First-principles data

Formula	Functional	Calculated band gap [eV]
vacancy-ordered double perovskite Rb2SeBr6	HSE06	2.66